With LAK on r2SCAN geometries, we obtain for an O atom (bonded to 4 Ga; to 3 Ga without the defect; 3.81 Å from the defect) at an O vacancy holding two H (charge 0; as two H on metals; the missing O was bonded to 3 Ga; nearest metals Ga at 2.0 Å, Ga at 2.1 Å, Ga at 2.5 Å, Ga at 3.4 Å and In at 3.5 Å) in amorphous In-Ga oxide (In:Ga = 1:5) (remark: such values missed their lab check; a learned potential made the glass) a ¹⁷O QCC (C_Q) of 2.74 MHz.